DFT results

1. Hf3TiCN3 (P4/mmm): HISS density of states N(E) averaged over approximately E_F ± 0.2 eV 0.244 states/eV per atom
2. Fe2CoPd2Ni (P4mm): GGA-PBEsol density of states N(E) averaged over approximately E_F ± 0.2 eV 0.968 states/eV per atom, near-E_F spin polarization -67.35 %, G_Hill 93.64 GPa, Young's modulus (Voigt–Reuss–Hill average) 244.2 GPa, elastic stiffness coefficient c11 379.1 GPa, elastic stiffness coefficient c12 76.29 GPa
3. YNi2B2 (C2/c): HSE density of states N(E) averaged over approximately E_F ± 0.2 eV 0.348 states/eV per atom
4. YNiRh (P-6m2): GGA-PBEsol (remark: doubtful: the average over energy may be far from the value at the Fermi level itself, and can even change the other way) density of states N(E) averaged over approximately E_F ± 0.2 eV 0.579 states/eV per atom
5. gamma-TiCu (P4/nmm), +2.4% biaxial strain in the (100) plane: HSE density of states N(E) averaged over approximately E_F ± 0.2 eV 0.464 states/eV per atom, mean Fermi velocity ⟨v_F⟩ 4.688 10⁵ m/s, strain-induced change in total energy 9.451 meV/atom, half-trace of the in-plane stress tensor (compression negative) 4.400 GPa
6. GaAlNP (P2221): DFT-LDA density of states N(E) averaged over approximately E_F ± 0.2 eV 0.081 states/eV per atom
7. B1 cadmium oxide, +2.4% biaxial strain in the (001) plane: WC density of states N(E) averaged over approximately E_F ± 0.2 eV 0.175 states/eV per atom, mean Fermi velocity ⟨v_F⟩ 2.365 10⁵ m/s
8. Mg3AuAg2 (P4/mmm): r²SCAN density of states N(E) averaged over approximately E_F ± 0.2 eV 0.279 states/eV per atom, intraband plasma frequency ω_p (isotropic average) 8.013 eV, in-plane Drude plasma frequency 8.168 eV, c-axis Drude plasma frequency 7.696 eV, directionally averaged resistivity–mean free path product 10.04 10⁻¹⁶ Ω m², basal-plane ρλ 9.648 10⁻¹⁶ Ω m²
9. K2NbRuO6 (Fm-3m): BLYP density of states N(E) averaged over approximately E_F ± 0.2 eV 0.539 states/eV per atom
10. LiPtIn2 (Fm-3m): r²SCAN+SOC density of states N(E) averaged over approximately E_F ± 0.2 eV 0.228 states/eV per atom, mean Fermi velocity ⟨v_F⟩ 11.18 10⁵ m/s
11. Nb2Fe (P-3m1), on the lattice of Nb2Ru: HSE12s (remark: doubtful: the cell isn't fully relaxed) density of states N(E) averaged over approximately E_F ± 0.2 eV 0.869 states/eV per atom, near-E_F spin polarization -1.74 %, maximum atom-resolved spin moment 3.297 μB
12. Ni2CuAl4 (I4/mmm), on the lattice of Ni2CuZn4: GGA-PBEsol density of states N(E) averaged over approximately E_F ± 0.2 eV 0.342 states/eV per atom, maximum atom-resolved spin moment 0.000 μB
13. Hf2PtPd (P4/mmm): r²SCAN+rVV10 density of states N(E) averaged over approximately E_F ± 0.2 eV 0.804 states/eV per atom, mean Fermi velocity ⟨v_F⟩ 5.655 10⁵ m/s
14. CuPd3 (I4/mmm): GGA-PBEsol density of states N(E) averaged over approximately E_F ± 0.2 eV 1.343 states/eV per atom, mean Fermi velocity ⟨v_F⟩ 2.450 10⁵ m/s
15. tantalum diselenide (R-3m), -2.25% uniaxial strain along [11-20]: HSE06+D3(BJ) density of states N(E) averaged over approximately E_F ± 0.2 eV 0.400 states/eV per atom, mean Fermi velocity ⟨v_F⟩ 6.817 10⁵ m/s, strain-induced change in total energy 4.749 meV/atom, longitudinal stress in uniaxial tension (+) or compression (−) -3.399 GPa
16. Pt3Ge (Pm-3m), on the lattice of Ni3Ge: PBEsol+SOC density of states N(E) averaged over approximately E_F ± 0.2 eV 0.333 states/eV per atom
17. Cu2Sb-type manganese aluminum germanide (P4/nmm), +2% biaxial strain in the (110) plane: rev-vdW-DF2 density of states N(E) averaged over approximately E_F ± 0.2 eV 0.598 states/eV per atom, near-E_F spin polarization -22.00 %, maximum atom-resolved spin moment 1.979 μB, strain-induced change in total energy 9.265 meV/atom, half-trace of the in-plane stress tensor (compression negative) 4.839 GPa; vs observed: unstrained MnAlGe (Cu2Sb type, P4/nmm): ordered moment = 1.7 μB (for Mn, M(I) site)
18. NbNiCu2 (P4mm), on the lattice of MoNiCu2: HISS density of states N(E) averaged over approximately E_F ± 0.2 eV 0.415 states/eV per atom, mean Fermi velocity ⟨v_F⟩ 5.597 10⁵ m/s
19. CaY2InO (P4/mmm): DFT-LDA density of states N(E) averaged over approximately E_F ± 0.2 eV 0.404 states/eV per atom
20. Ti4CN3 (P2/m): BEEF-vdW density of states N(E) averaged over approximately E_F ± 0.2 eV 0.367 states/eV per atom
21. Mg2Ti4CN (P-3m1): HSE density of states N(E) averaged over approximately E_F ± 0.2 eV 0.437 states/eV per atom
22. Ta3S2 (I4/mmm): DFT-LDA density of states N(E) averaged over approximately E_F ± 0.2 eV 0.515 states/eV per atom
23. vanadium diboride (R-3m), on the lattice of WB2: WC density of states N(E) averaged over approximately E_F ± 0.2 eV 0.564 states/eV per atom, mean Fermi velocity ⟨v_F⟩ 3.869 10⁵ m/s
24. Lu3SeP2 (Immm): mBEEF density of states N(E) averaged over approximately E_F ± 0.2 eV 0.228 states/eV per atom
25. SrNiCuZn (R3m): BLYP density of states N(E) averaged over approximately E_F ± 0.2 eV 0.526 states/eV per atom, mean Fermi velocity ⟨v_F⟩ 5.101 10⁵ m/s
26. Au2Al (Fm-3m): rSCAN density of states N(E) averaged over approximately E_F ± 0.2 eV 0.319 states/eV per atom, mean Fermi velocity ⟨v_F⟩ 13.67 10⁵ m/s
27. VGeSi (I4mm): rev-vdW-DF2 density of states N(E) averaged over approximately E_F ± 0.2 eV 0.442 states/eV per atom, mean Fermi velocity ⟨v_F⟩ 4.726 10⁵ m/s
28. Ca3AgMg2 (P4/mmm): DFT-LDA density of states N(E) averaged over approximately E_F ± 0.2 eV 0.820 states/eV per atom
29. Y3ZrO (Pm-3m): GGA-PBEsol density of states N(E) averaged over approximately E_F ± 0.2 eV 1.168 states/eV per atom, G_Hill 39.03 GPa, Young's modulus (Voigt–Reuss–Hill average) 100.8 GPa, elastic stiffness coefficient c11 109.3 GPa, elastic stiffness coefficient c12 66.49 GPa, elastic stiffness coefficient c44 58.35 GPa
30. TaV2N (C2/m): DFT-LDA density of states N(E) averaged over approximately E_F ± 0.2 eV 0.626 states/eV per atom, mean Fermi velocity ⟨v_F⟩ 3.039 10⁵ m/s
31. A15 Nb3Sb, at 8 GPa: r²SCAN (remark: doubtful) density of states N(E) averaged over approximately E_F ± 0.2 eV 0.495 states/eV per atom
32. MnAu2Ga (Fm-3m), on the lattice of MnCu2Ga: WC density of states N(E) averaged over approximately E_F ± 0.2 eV 0.343 states/eV per atom, mean Fermi velocity ⟨v_F⟩ 8.016 10⁵ m/s, near-E_F spin polarization -12.53 %, maximum atom-resolved spin moment 3.216 μB